compound, space group, functional, result
CsY2Ga6, "P6/mmm, #191", PBE, density 5.33 g/cc; energy above the lowest-energy combination of other phases 50 meV atom⁻¹; cohesive energy of the solid 3.21 eV per atom; DOS at the Fermi level 0.55 per eV per atom
Li2BaTiS4, "I-42m, #121", r²SCAN+rVV10, density 2.99 g/cc; energy above the lowest-energy combination of other phases 30 meV atom⁻¹; cohesive energy of the solid 4.61 eV per atom
Ba3Al2Si2, "Immm, #71", PBE, density 3.93 g/cc; energy above the lowest-energy combination of other phases -14 meV atom⁻¹; cohesive energy of the solid 3.47 eV per atom; DOS at the Fermi level 0.49 per eV per atom
NiPd2As2, "Ibam, #72", r²SCAN, density 9.11 g/cc; energy above the lowest-energy combination of other phases -36 meV atom⁻¹; cohesive energy of the solid 4.10 eV per atom; DOS at the Fermi level 0.39 per eV per atom